Computed values

KPdH (space group #63), neutral V_{K} center, 36-site supercell, all Δμ = 0 relative to the elemental phases; LDA (remark: doubtful: it includes the strain energy of another functional's geometry); E_form 2.7 eV
CoAg2Cu2 (space group #69); PBEsol; cell length a 3.846 Å; b lattice parameter 3.848 Å; c 17.98 Å; crystallographic density D_x 10.03 g cm⁻³; average nearest-neighbour interatomic distance 2.550 Å; average bond length from Ag to its 12 closest atoms 2.772 Å
Rh3NiAl2 (space group P4/mmm); r2SCAN; average volume per atom 13 Å3/atom
IrCo2Ga (space group #216); PBEsol+SOC; net magnetic moment μ 0.8 Bohr magnetons per atom